LaNiBi (space group P6_3/mmc, no. 194) (fixed LaNiSb cell) was studied in WC, where its net magnetization equals 0.00 μ_B/atom. HfMnAuRh (space group F-43m, no. 216) was studied in OFR2, where its net magnetization equals 1.13 μ_B/atom. FrOsF6 (space group R-3m, no. 166) (biaxial ε_∥ = +2%, (10-10) plane) was studied in r²SCANh, where its net magnetization equals 0.38 μ_B/atom. CaFe2S4 (space group I4/m, no. 87) was studied in PBEsol, where its net magnetization equals 0.00 μ_B/atom. VMo2S3Se3 (space group P3m1, no. 156) was studied in HISS (remark: doubtful), where its net magnetization equals 0.11 μ_B/atom. Ca2VO4 (space group I4/mmm) was studied in PBEsol, where its net magnetization equals 0.11 μ_B/atom. Within LDA, Ni9GaGe2 (space group P-3m1, no. 164) is found to have a net magnetization of 0.00 μ_B/atom. Within PBEsol, FeNi7 (space group Fm-3m) is found to have a net magnetization of 0.87 μ_B/atom. Co3Zn (space group P4/mmm) was studied in r2SCAN, where its net magnetization equals 1.30 μ_B/atom. Within r2SCAN, Ba2V2Se2OF2 (space group I4/mmm, no. 139) (+1.5% [100] uniaxial strain, lateral dimensions fixed) (remark: not the ground state) is found to have a net magnetization of 0.67 μ_B/atom. Within r²SCAN+rVV10, FeB (space group Cmcm, no. 63) (+2.4% biaxial strain parallel to (001), zero out-of-plane strain) is found to have a net magnetization of 1.01 μ_B/atom. Experimentally, unstrained FeB (Pnma) has a saturation moment per atom of 0.56 μB (extrapolated to 0 K). Within HSE06, TmBi2S4Br (space group P4/mmm, no. 123) is found to have a net magnetization of 0.23 μ_B/atom. Within TM, Fe2Ni2Al (space group R-3m, no. 166) is found to have a net magnetization of 1.17 μ_B/atom. Within AM05, ZrWCoSi2 (space group F222) is found to have a net magnetization of 0.25 μ_B/atom. Within r2SCAN, CoPd7 (space group I4/mmm) is found to have a net magnetization of 0.55 μ_B/atom. Co2GaGe (space group Fm-3m, no. 225) (+4.5% biaxial strain parallel to (001), zero out-of-plane strain) was studied in HSE06, where its net magnetization equals 0.50 μ_B/atom. Within r2SCAN, IrNi2MgB (space group P4/mmm) (on the lattice of IrNi2InB) is found to have a net magnetization of 0.00 μ_B/atom. Sc3CoIn2 (space group P4/mmm) was studied in PBEsol+SOC, where its net magnetization equals 0.06 μ_B/atom. Ba2CrSbO6 (space group C2/m, no. 12) (fixed Sr2CrSbO6 cell) was studied in HISS, where its net magnetization equals 0.30 μ_B/atom. MgNiPtZn (space group F-43m) (on the lattice of MgIrPtZn) was studied in rMS-RPBEl (remark: doubtful: the cells may be in different spin or electronic states, so their differences needn't come from the stated change), where its net magnetization equals 0.08 μ_B/atom. ScTiAg2 (space group Pmma, no. 51) was studied in r2SCAN, where its net magnetization equals 0.37 μ_B/atom. Within LDA, Mn2RhB2 (space group Cmmm) (+1.5% shear strain between [010] and [001]) is found to have a net magnetization of 0.96 μ_B/atom. Within LDA, NaNiO2 (space group P2_1/c, no. 14) (shear strain of +4.5% between the [100] and [010] directions) is found to have a net magnetization of 0.25 μ_B/atom. Within vdW-DF-cx, VSi5C6 (space group P3m1) is found to have a net magnetization of 0.06 μ_B/atom. Within PBEsol+SOC, MoSSe (space group P2_1/m, no. 11) (fixed SnSSe cell) is found to have a net magnetization of 0.12 μ_B/atom. IrRh5Co4 (space group Cmmm) was studied in PBEsol (remark: not the ground state), where its net magnetization equals 0.58 μ_B/atom. Within PBEsol, Ag2CdVTe4 (space group I-42m, no. 121) is found to have a net magnetization of 0.12 μ_B/atom. TiV2CN2 (space group P3m1, no. 156) (fixed TiW2CN2 cell) was studied in PBEsol, where its net magnetization equals 0.17 μ_B/atom. MoRu2Co (space group P4/mmm, no. 123) (fixed TaRu2Co cell) was studied in MS2, where its net magnetization equals 0.12 μ_B/atom. FeRh2In (space group P4/mmm) (at 3 GPa) was studied in vdW-DF2, where its net magnetization equals 1.06 μ_B/atom. Within rVV10, 1T-CrSe2 is found to have a net magnetization of 0.74 μ_B/atom. Within LDA, TaCo5 (space group Cmmm, no. 65) is found to have a net magnetization of 0.73 μ_B/atom.